First-principles data

compound & symmetry & method & maximum thickness-shear electromechanical coupling coefficient k² [%] & maximum effective transverse piezoelectric coefficient e$_{31}$,f [C/m²] & (e$_{31}$,f²/ε)_max [GPa] \\
\hline
tetragonal NbTaLi$_{2}$O$_{6}$ & P4mm, no. 99 & r2SCAN & 11.6 & 1.20 & 9.1 \\
hexagonal Mo$_{2}$TeSe$_{3}$ & P$\bar{6}$m2, no. 187 & r2SCAN+rVV10 and r2SCAN & 0.0 & 0.06 & 0.02 \\
ScP3O9 & Cc & r2SCAN & 0.4 & 0.18 & 0.55 \\
Y$_{2}$MnO$_{2}$Se$_{2}$ & P$\bar{4}$m2, No. 115 & r2SCAN and HSE06 & 3.6 & 0.49 & 1.5 \\
layered perovskite Ti$_{2}$Ca$_{3}$O$_{7}$ & - & r2SCAN & 14.4 & 2.61 & 9.6 \\
triclinic La$_{2}$Si$_{2}$O$_{7}$ (lanthanum disilicate) & P1, no. 1 & r2SCAN & 1.9 & 0.44 & 1.7 \\
orthorhombic Al$_{5}$As$_{2}$PSe$_{3}$ & Pmm2, no. 25 & r2SCAN & 1.1 & 0.16 & 0.32 \\
ZrSe2 & P63mc & r2SCAN+rVV10 and r2SCAN & 0.1 & 0.10 & 0.05 \\
rhombohedral ScBi$_{2}$YO$_{6}$ & R3, no. 146 & r2SCAN & 54.5 & 5.29 & 51.5 \\
monoclinic Ta$_{2}$FeS$_{6}$ & Cm, no. 8 & r2SCAN+rVV10 and r2SCAN & 3.4 & 0.79 & 3.8 \\
tetragonal Cu$_{2}$S (copper(I) sulfide) & P4$_{3}$2$_{1}$2, no. 96 & r2SCAN & 0.0 & 0.07 & 0.05 \\
HoHSe & P-6m2 & r2SCAN & 1.3 & 0.41 & 1.4 \\